Simulation summary

| compound | space group | case | method | remark | electron band mass [m_e] |
|---|---|---|---|---|---|
| GaSF | P3m1, No. 156 | external pressure of 1 GPa | AK13 | - | 0.40 |
| HfZr₂SiC₄ | P3m1, No. 156 | external pressure of 10 GPa | r2SCAN meta-GGA | - | 0.52 |
| Be₂BO₃H | R3̄c, No. 167 | biaxial ε_∥ = +3%, (0001) plane | DFT-LDA | doubtful | 1.96 |
| CsLiHgTe₂ (cesium lithium mercury telluride) | I4̄m2, No. 119 | - | GGA-PBEsol | - | 0.11 |
| spinel CdAl₂O₄ | Fd3̄m, No. 227 | external pressure of 4 GPa | OFR2 | - | 0.31 |
| CaAg₂S₂ (calcium silver sulfide) | P3̄m1, No. 164 | external pressure of 10 GPa | GGA-PBEsol | - | 0.18 |
| YAlTa₂O₈ (yttrium aluminum tantalum oxide) | P2, No. 3 | - | r2SCAN meta-GGA | - | 2.17 |
| PdO2F2 | P-1 | +0.8% biaxial strain in the (100) plane | rev-vdW-DF2 | - | 2.08 |
| La₄SnPbO₁₀ (lanthanum tin lead oxide) | P2/m, No. 10 | ε_[010] = +1.5%, uniaxial | DFT-LDA | - | 0.35 |
| K₂CaTa₂O₇ (potassium calcium tantalum oxide) | I4/mmm, No. 139 | - | DFT-LDA | - | 0.41 |
| H₄MnAs₃NS₆ | R3, No. 146 | biaxial ε_∥ = +2.25%, (0001) plane | r2SCAN meta-GGA | - | 1.11 |
| GaAlSe₃ (gallium aluminum selenide) | Cmc2₁, No. 36 | ε_[001] = +1%, uniaxial | rev-vdW-DF2 | - | 0.13 |